Calculated properties

- orthorhombic RbO2Cl (Cmcm): HSE06 volume 21 Å³/atom
- Zn2In3 (P4/mbm): MACE-MPA-0 (machine-learned potential) (remark: doubtful: it relaxed to a cell whose proportions differ from the given one's by over 8%) volume 23 Å³/atom
- triclinic cesium copper nickel arsenide (Cs4Cu3NiAs4) (P1): PET-OMat-S (machine-learned potential) volume 32 Å³/atom
- tetragonal scandium bismuth selenide (Sc5Bi4Se) (I4/mmm): PBEsol volume 25 Å³/atom
- tetragonal ordered Cd0.2Zn0.8O (I-4): PBEsol volume 13 Å³/atom
- tetragonal sodium magnesium indium selenide (NaMg2InSe4) (I-42m): PBEsol volume 28 Å³/atom
- monoclinic ordered Cd0.4Zn0.6Te0.2S0.2Se0.6 (Pm): PET-OMat-S (machine-learned potential) volume 26 Å³/atom
- tetragonal Pt-Sn compound Pt8Sn (I4/mmm): r2SCAN volume 16 Å³/atom
- orthorhombic Mn-Fe-Pd compound Mn2Fe2Pd3 (Imm2): MACE-MPA-0 (machine-learned potential) volume 14 Å³/atom
- chalcopyrite ZnSiAs2 (I-42d): SevenNet-l3i5 (machine-learned potential) volume 22 Å³/atom
- TaMoSi (Pnma): r2SCAN volume 15 Å³/atom
- tetragonal Rh-Pt compound Rh5Pt4 (I4/mmm): PBEsol volume 14 Å³/atom
- KCl2F (P4/mmm): PBEsol volume 24 Å³/atom
- tetragonal Ru-Ir-Ga compound RuIr5Ga4 (P4/mmm): r2SCAN volume 14 Å³/atom
- tetragonal calcium indium arsenide (CaInAs) (P4/nmm): r2SCAN volume 27 Å³/atom
- triclinic In4N2PSb (P1): PBEsol volume 22 Å³/atom